At the PBE level, In3AlAs2PSb (Amm2) shows an energy of mixing ΔE_mix (reference states: In3AlP3Sb and In3AlAs3Sb, both in space group Amm2) of 2.547 meV per atom.
At the PBE level, In3AlAsP2Sb (Ima2) shows an energy of mixing ΔE_mix (reference states: In3AlP3Sb and In3AlAs3Sb, both in space group Amm2) of 2.677 meV per atom.